DFT results

DFT-r2SCAN run on ordered Ga0.5Al1.5PBi (No. 160), +0.75% equibiaxial strain in (0001) finished: volume = 26 Å³/atom
DFT-PBEsol run on Ta3W (No. 123) finished: volume = 17 Å³/atom
DFT-PBEsol run on ZnGa2SSe3 (No. 1) finished: volume = 23 Å³/atom
DFT-r2SCAN run on NiAu2Ag (No. 8) finished: volume = 16 Å³/atom
r2SCAN+rVV10+SOC run on ZrPt2S2Te4 (No. 156), +0.75% equibiaxial strain in (0001) finished: volume = 24 Å³/atom
vdW-DF-cx run on LaGaAl (No. 194) finished: volume = 24 Å³/atom
HISS run on BaSrPt2Ge6 (Amm2) finished: volume = 21 Å³/atom
EAM (force field) run on Ta5Mo2 (No. 139) finished: volume = 17 Å³/atom